First-principles data

Task: estimate the r2SCAN ΔSCF result for lanthanum-site germanium in hexagonal lanthanum oxide in #164 (charge -3, atom: Ge with 2 O at 2.00 to 2.09 Å and 2 La at 3.15 to 3.24 Å, part of the defect) (remark: such values missed their lab check).
Answer: Ge 2p core-level shift with respect to Ge_La in the +1 charge state -2.91 eV, initial-state component of the Ge 2p XPS chemical shift, referenced to germanium substituting for lanthanum in the +1 charge state -2.02 eV and Ge 2p XPS shift due to final-state effects (referenced to germanium substituting for lanthanum in the +1 charge state) -0.89 eV

Q: What does r2SCAN ΔSCF give for the arsenic–vacancy complex (As_Ge–Vac_O) in rutile germanium dioxide (charge -1, atom: Ge with 5 O at 1.91 to 1.96 Å, 1.8 Å from the defect) (remark: such values missed their lab check)?
A: The change in germanium 2p binding energy from its perfect-crystal value is -1.30 eV, the Ge 2p initial-state CLS vs. defect-free bulk is -0.59 eV and the core-hole screening component of the germanium 2p XPS chemical shift vs. the defect-free crystal is -0.71 eV.

Task: estimate the PBEsol ΔSCF on r2SCAN geometries result for Pd on Ge's site in diamond-cubic Ge in Fd-3m (at the measured lattice, charge -2, atom: Ge with 1 Pd at 2.38 Å and 3 Ge at 2.43 to 2.46 Å, 2.4 Å from the defect) (remark: such values missed their lab check; the ground state's spin is unsure; one k-point can split like atoms by about 0.3 eV; less sure, as charge may have moved towards the hole).
Answer: change in germanium 2p binding energy from its perfect-crystal value -0.95 eV

Task: estimate the PBEsol ΔSCF on HSE06 geometries result for a Ge atom (bonded to 4 O at 1.74 to 1.76 Å; 5.4 Å into the amorphous GeO2 from the interface) in a stack of GeO₂ on (001)-oriented Ge (remark: atoms' shifts narrowly missed their lab check; one small model of the interface; a final state kept from drawing electrons into an empty level; includes this model's interface dipole).
Answer: EB − ⟨EB⟩ for Ge 2p (average taken inside the Ge layer) 2.12 eV, initial-state Ge 2p CLS (vs. Ge interior average) 0.14 eV and electronic relaxation contribution to the Ge 2p BE shift from the average over interior atoms of the germanium layer 1.98 eV

Task: estimate the r2SCAN ΔSCF result for the fluorine–germanium complex (F_O–Ge_Ga) in β-gallium oxide (charge 0, on the O site with 3 Ga at 1.84 to 1.94 Å and the Ga site with 4 O at 1.84 to 1.87 Å, atom: Ge with 3 O at 1.84 to 1.91 Å and 1 Ga at 2.60 Å, part of the defect) (remark: such values missed their lab check).
Answer: Ge 2p core-level shift with respect to Ge_Ga in the +1 charge state -1.87 eV, initial-state component of the Ge 2p XPS chemical shift, referenced to germanium substituting for gallium in the +1 charge state -1.50 eV and Ge 2p XPS shift due to final-state effects (referenced to germanium substituting for gallium in the +1 charge state) -0.37 eV

Task: estimate the HSE06 ΔSCF on r2SCAN geometries result for silicon-site copper in zinc-blende Si₀.₅Ge₀.₅ (an ordered alloy, charge -1, atom: Ge with 1 Cu at 2.31 Å and 3 Si at 2.37 to 2.41 Å, 2.3 Å from the defect) (remark: such values missed their lab check; the ground state's spin is unsure; one k-point can split like atoms by about 0.3 eV).
Answer: change in germanium 2p binding energy from its perfect-crystal value -1.00 eV

Q: What does PBEsol ΔSCF on HSE06 geometries give for a Ge atom (bonded to 3 Si at 2.39 to 2.47 Å; 2.0 Å from the defect's centre; 6.6 Å into the Si0.75Ge0.25 from the interface) at a Ge vacancy (charge -1; spin moment 1 μB; 7.7 Å into the Si0.75Ge0.25 from the interface) in a stack of SiO2 on Si0.75Ge0.25(001) strained to Si (remark: atoms' shifts narrowly missed their lab check; one small model of the interface; the alloy is an ordered stand-in; the mean of any spin-split line)?
A: The Ge 2p core-level shift (CLS) referenced to the same atom in the defect-free cell is -0.71 eV.

Q: What does r2SCAN ΔSCF give for the germanium–oxygen complex (Ge_Si–O_C) in 4H-silicon carbide (4H polytype, charge +2, on the C site with 4 Si at 1.88 to 1.90 Å and the Si site with 4 C at 1.89 to 1.90 Å, atom: Ge with 3 C at 1.90 Å and 1 O at 2.24 Å, part of the defect) (remark: such values missed their lab check)?
A: The Ge 2p core-level shift with respect to Ge_Si in the 0 charge state is 1.72 eV, the initial-state component of the Ge 2p XPS chemical shift, referenced to germanium substituting for silicon in the 0 charge state is 1.73 eV and the Ge 2p XPS shift due to final-state effects (referenced to germanium substituting for silicon in the 0 charge state) is -0.01 eV.

Q: What does HSE06 ΔSCF on r2SCAN geometries give for the germanium–vacancy complex (Ge_Al–Vac_N) in w-aluminum nitride (charge -2, atom: Ge with 3 N at 2.34 to 2.86 Å and 4 Al at 2.36 to 2.89 Å, part of the defect) (remark: such values missed their lab check)?
A: The Ge 2p core-level shift with respect to Ge_Al in the +1 charge state is -4.44 eV.

Q: What does HSE06 ΔSCF give for a Ge atom (bonded to 1 F at 1.82 Å and 3 Ge at 2.42 to 2.58 Å; bonded to the added F; 0.8 Å into the Ge from the interface) at a Ge dangling bond (backed by three Ge) with added F (charge 0; at the interface) in a stack of HfO₂ on (001)-oriented Ge (remark: atoms' shifts narrowly missed their lab check; one small model of the interface)?
A: The Ge 2p core-level shift (CLS) referenced to the same atom in the defect-free cell is 0.79 eV.

Q: What does PBEsol ΔSCF on r2SCAN geometries give for the germanium–oxygen complex (Ge_C–O_C) in diamond (carbon) (charge +2, atom: Ge with 3 C at 1.76 Å and 1 O at 1.82 Å, part of the defect) (remark: such values missed their lab check; one k-point can split like atoms by about 0.3 eV)?
A: The Ge 2p core-level shift with respect to Ge_C in the 0 charge state is 2.94 eV.